r2SCAN meta-GGA run on Ti2Pd4Au3 [No. 12] finished: formation energy = -0.52 eV/atom
r2SCAN meta-GGA run on CaCoIrGe2 [No. 119] finished: formation energy = -0.56 eV/atom
r2SCAN meta-GGA run on Nd2Zn5Sn [No. 63] finished: formation energy = -0.52 eV/atom
r2SCAN meta-GGA run on GdPuMn2As2O2 [P4mm] finished: formation energy = -2.02 eV/atom
r2SCAN meta-GGA run on Zn2Ti3O8 [P63mc] finished: formation energy = -2.78 eV/atom
r2SCAN meta-GGA run on Tl2AlCr2S6 [No. 12] finished: formation energy = -0.89 eV/atom
r2SCAN+rVV10 run on Ra4US6 [No. 167] finished: formation energy = -2.21 eV/atom
r2SCAN meta-GGA run on Tl8HfMo6O24 [No. 12] finished: formation energy = -1.94 eV/atom
r2SCAN meta-GGA run on YMg2Pd9 [R-3m] finished: formation energy = -0.47 eV/atom
r2SCAN meta-GGA run on NbFeIrZn [No. 216] finished: formation energy = -0.28 eV/atom
r2SCAN meta-GGA run on Ta2Nb5Pt [I4/mmm] finished: formation energy = -0.22 eV/atom
r2SCAN meta-GGA run on NbNiRuGa [No. 119] finished: formation energy = -0.40 eV/atom
r2SCAN meta-GGA run on CsCaHfF7 [No. 63] finished: formation energy = -3.99 eV/atom
r2SCAN+U run on LaBiMn2O6 [Pmc21] finished: formation energy = -2.34 eV/atom
r2SCAN+rVV10 run on C13H11NO [No. 2] finished: formation energy = -0.10 eV/atom
r2SCAN meta-GGA run on MgTiCu4 [No. 123] finished: formation energy = -0.06 eV/atom
r2SCAN meta-GGA run on Y2ZrIn [No. 123] finished: formation energy = -0.26 eV/atom
r2SCAN meta-GGA run on Na6BeS4 [No. 186] finished: formation energy = -1.27 eV/atom
r2SCAN meta-GGA run on Ba3Ca(CN2)N2 [No. 62] finished: formation energy = -0.83 eV/atom
r2SCAN meta-GGA run on K3NaRu2O8 [C2/c] finished: formation energy = -1.48 eV/atom
r2SCAN+rVV10 run on C6H24B2CrN2 [No. 15] finished: formation energy = -0.14 eV/atom
r2SCAN meta-GGA run on Sc2MoGe2 [No. 127] finished: formation energy = -0.67 eV/atom
r2SCAN meta-GGA run on CaAl2Ge2 [No. 164] finished: formation energy = -0.48 eV/atom
r2SCAN meta-GGA run on Ag3GaAl6 [P-3m1] finished: formation energy = 0.02 eV/atom